DFT results

1. NbS₅Te₃V₂W (Pm): r2SCAN+D3(BJ) ρ_calc 5.937 g/cm3, nearest-neighbor distance averaged over all atoms 2.469 Å, lattice parameter along the a axis 5.793 Å, lattice constant b 3.323 Å, lattice constant c 13.41 Å, interaxial angle β in the conventional cell 92.80 deg
2. Cd₃Hg₂SeTe₄ (R3m), (112̄0) slab, t_film = 4.5 Å: GGA-PBEsol IP 5.27 eV
3. Sr5CaZn4 (P4/mmm): HSE calculated band gap E_g 0.00 eV
4. Au₂CaSi₂ (I4/mmm), (100) slab, t_film = 10.8 Å: HSE (remark: doubtful: it includes the strain energy of another functional's geometry) surface energy per unit area 0.99 J m-2
5. InZnZr₂, (100) slab, thickness ≈ 11 Å, indexed as {110} in the underlying tetragonal cell, Cd substituted for the outermost In: HSE03 near-Fermi-level density of states (DOS, window half-width ≈ 0.2 eV) 1.012 states/eV per atom
6. AuK₃Sn₄ (Pmmn), neutral Heᵢ, 32-atom supercell, elemental reference states: HSE (remark: doubtful: it includes the strain energy of another functional's geometry) formation energy 0.24 eV
7. NbO₈Sc₂Ta (Immm): GGA-PBEsol isotropic aggregate V_S 4.025 km s⁻¹, Debye characteristic temperature from elastic data 587.7 K
8. Pd3NiZn2 (Cmmm), (010) surface, 6.3 Å film: GGA-PBEsol nearest-neighbor distance averaged over all atoms 2.548 Å, z_max − z_min of the slab's atomic positions 4.435 Å, minimum distance between any two atoms 2.527 Å
9. Ga₃In₂P₅ (C2), neutral Pᵢ, 30-atom supercell, elemental reference states: r2SCAN+rVV10 formation energy 3.33 eV
10. GeNi₂Zn₂, (101̄0) slab, ≈14-Å-thick layer with the outermost Ni substituted by Pd, indices in the ordered crystal's lattice basis: GGA-PBEsol WF 4.49 eV
11. beta′-Mg₉Si₅, Mo_Mg (11-fold site), on 1 of 18 sublattice sites: HSE03 near-Fermi-level density of states (DOS, window half-width ≈ 0.4 eV) 0.210 states/eV per atom
12. CrPd3Au2 (P2/m), Pt substituting for Pd (next to 6 Au, 2 Cr and 4 Pd), 1 in 12: GGA-PBEsol energy of substitution 0.08 eV